Computed values

formula, space group, system, theory, remark, result
Mn3Al, Fm-3m, -, PBE, not the ground state, DOS near E_F (about ±0.2 eV) 1.344 states/eV per atom; mean Fermi speed 1.505 10⁵ m/s; spin polarisation in the vicinity of the Fermi level 19.08 %; max. atomic spin moment m_s 1.052 μB
Al5Zn2, C2/m, -, PBE, -, DOS near E_F (about ±0.2 eV) 0.380 states/eV per atom
VWS2Se2, P-6m2, -, RPBE, -, DOS near E_F (about ±0.2 eV) 0.225 states/eV per atom; spin polarisation in the vicinity of the Fermi level -8.94 %; max. atomic spin moment m_s 0.758 μB
PdNiSi2, P2_1/m, -, PBEsol, -, DOS near E_F (about ±0.2 eV) 0.305 states/eV per atom
W2N (ditungsten nitride), P-31m, "+2% (0001) biaxial strain, out-of-plane dimension fixed", PBEsol, doubtful, DOS near E_F (about ±0.2 eV) 0.498 states/eV per atom
WZrHf2N4, P3m1, at 5 gigapascals, r²SCAN, -, DOS near E_F (about ±0.2 eV) 0.360 states/eV per atom
Ti2VCN2, Imm2, -, PBE, -, DOS near E_F (about ±0.2 eV) 0.455 states/eV per atom
SbVSe4, -, "2D sheet, in the unit cell of SbNbSe4", PBE, doubtful, DOS near E_F (about ±0.2 eV) 0.684 states/eV per atom; max. atomic spin moment m_s 0.982 μB
SiC, P63/mmc, -, PBE, -, DOS near E_F (about ±0.2 eV) 0.103 states/eV per atom
Ni2GeSi, Pmc2_1, -, PBE, -, DOS near E_F (about ±0.2 eV) 0.302 states/eV per atom
ReCl6 (rhenium hexachloride), R-3, "-3% strain along [0001], no Poisson relaxation", rev-vdW-DF2, -, DOS near E_F (about ±0.2 eV) 0.608 states/eV per atom; spin polarisation in the vicinity of the Fermi level 65.20 %; max. atomic spin moment m_s 0.770 μB; energy relative to the unstrained structure 3.745 meV per atom; uniaxial tensile stress (negative in compression) -1.475 GPa
Sr2TiRuO6, P4/mmm, -, rVV10, -, DOS near E_F (about ±0.2 eV) 0.353 states/eV per atom; spin polarisation in the vicinity of the Fermi level 21.88 %; max. atomic spin moment m_s 0.393 μB
IrCo2, C2/c, -2.25% biaxial strain in the (001) plane, PBE, doubtful, DOS near E_F (about ±0.2 eV) 1.452 states/eV per atom; energy relative to the unstrained structure 19.74 meV per atom
Au (gold), Im-3m, -, TPSS, doubtful, DOS near E_F (about ±0.2 eV) 0.283 states/eV per atom
VN (vanadium nitride), P6_3/mmc, relaxed from the NiAs structure type, RPBE, -, DOS near E_F (about ±0.2 eV) 0.500 states/eV per atom; mean Fermi speed 2.711 10⁵ m/s
SnCuAg2, Pmm2, +1% [010] uniaxial strain, PBE, -, DOS near E_F (about ±0.2 eV) 0.273 states/eV per atom; energy relative to the unstrained structure 0.379 meV per atom; uniaxial tensile stress (negative in compression) 0.593 GPa